Simulation summary

1. Sr3AlHfTaO9 (space group #158), (10-10) surface: r²SCAN surface energy per unit area 1.52 J/m^2
2. W2RuN (space group #194), (0001) surface: r²SCAN surface energy per unit area 2.04 J/m^2
3. SmScO3 (space group Pnma), (112) surface: r²SCAN surface energy per unit area 1.37 J/m^2
4. NaLaTe2 (space group #166), (10-14) surface: r2SCAN+rVV10 surface energy per unit area 0.43 J/m^2
5. ordered Ta0.5Nb0.5B (space group #38), (001) surface: PBEsol surface energy per unit area 3.84 J/m^2
6. La2IrTa3O12 (space group #2), (010) surface: r²SCAN surface energy per unit area 0.87 J/m^2
7. Gd25Rh53 (space group #164), (0001) surface: r²SCAN surface energy per unit area 1.82 J/m^2
8. LiIrPd3Zn3 (space group #67), (001) surface: r²SCAN surface energy per unit area 1.53 J/m^2
9. LaAlBr6 (space group #52), (112) surface: r²SCAN surface energy per unit area 0.13 J/m^2
10. Zr6CuAu2 (space group #189), (10-10) surface: r²SCAN surface energy per unit area 1.61 J/m^2
11. CuAl2PN4 (space group #82), (103) surface: r²SCAN surface energy per unit area 2.38 J/m^2
12. Sc6Cu2O (space group #14), (101) surface: r2SCAN+rVV10 surface energy per unit area 1.82 J/m^2